DFT results

SiGe5N8 [Pm], neutral N vacancy (site 3 of 8), 28-atom cell by DFT-PBE (remark: doubtful) -> calculated largest eigenvalue gap in the neighborhood of the Fermi level 0.513 eV
Al₃PAs₂ [Imm2], neutral V_Al (next to 2 As and 2 P), cell size N_atoms = 30 by DFT-PBE -> calculated largest eigenvalue gap in the neighborhood of the Fermi level 1.325 eV, calculated energy gap between occupied and unoccupied states 0.000 eV